[rev-vdW-DF2] Zn3SSeTe (No. 156) (remark: doubtful: it includes the strain energy of another functional's geometry): formation energy = -0.61 eV/atom